Calculated properties

Task: estimate the GGA-PBEsol result for atomic nitrogen adsorbed on the (111) surface of Cu in Fm-3m, no. 225 (unreconstructed, with the B step (close-packed, with a triangular microfacet), on the vicinal (332) surface with terraces 11.7 Å wide, one N per 7.6 Å of step, with N at the step, bonded to 1 Cu of the step's foot, 2 Cu of the step's edge and 2 Cu of the terrace) (remark: not checked against measurements).
Answer: E − E(most stable terrace site) -0.25 eV